Calculated properties

compound	symmetry	system	theory	remark	result
Sr4ZnCdSn4O2S12	P-4	-	DFT (PBEsol)	doubtful	hole mass (harmonic mean over directions) 1.535 m_e
NaCdAsO4	I-4	-	DFT-LDA	-	hole mass (harmonic mean over directions) 5.521 m_e
C28H32CdO9	C2	at 3 GPa	rVV10	doubtful	hole mass (harmonic mean over directions) 5.549 m_e
C2H6Hg2O6Se2	C2/c	at 6 GPa	DFT-LDA	-	hole mass (harmonic mean over directions) 1.647 m_e
GaAl2P3 (gallium aluminum phosphide)	Cc	uniaxial [100] strain of -1%	EV93	-	hole mass (harmonic mean over directions) 0.377 m_e
C8H6CrSe4	P-1	-	rVV10	doubtful	hole mass (harmonic mean over directions) 1.914 m_e
ZrGeO4 (zirconium germanate)	P4/nbm	+2% biaxial strain in (001), no Poisson relaxation	HSE06 hybrid DFT	doubtful	hole mass (harmonic mean over directions) 2.143 m_e
InSiP	R3m	-	DFT (PBEsol)	-	hole mass (harmonic mean over directions) 0.206 m_e; shear modulus (Hill average) 39.29 GPa; Young's modulus (Hill average) 99.83 GPa; elastic constant C11 126.5 GPa; elastic constant C12 47.19 GPa
SrNiO3 (strontium nickelate)	P6_3mc	(11-20) biaxial strain, ε = -1.5%	WC	doubtful	hole mass (harmonic mean over directions) 3.567 m_e
C24H20ClNO2Se2	P-1	-	rev-vdW-DF2	-	hole mass (harmonic mean over directions) 5.419 m_e
C3H3BrN2O3	P2_1/m	(001) biaxial strain, ε = -1%	rVV10	doubtful	hole mass (harmonic mean over directions) 2.816 m_e
CdZrF6 (cadmium hexafluorozirconate)	Cmme	-	r2SCAN meta-GGA	-	hole mass (harmonic mean over directions) 2.413 m_e; median energy of the optical transitions 11.39 eV